Calculated properties

α-cristobalite SiO2(101) with 4.9 NH2 per nm², butanethiol adsorbed, 1.63 nm² cell / transition-state theory on HSE06-D3(BJ)//r²SCAN+rVV10 (remark: not checked against measurements; the slab has a lower form; the surface is metastable, as it has a lower form) / kB T² d ln k_des/dT for molecular desorption at 250 °C: 0.61 eV / base-10 logarithm of the rate constant for desorption of the intact molecule in s⁻¹ at 150 °C: 9.8 / base-10 logarithm of the rate constant for desorption of the intact molecule in s⁻¹ at 250 °C: 11.2 / base-10 logarithm of the rate constant for desorption of the intact molecule in s⁻¹ at 350 °C: 12.1 / base-10 logarithm of the rate constant for desorption of the intact molecule in s⁻¹ at 450 °C: 12.8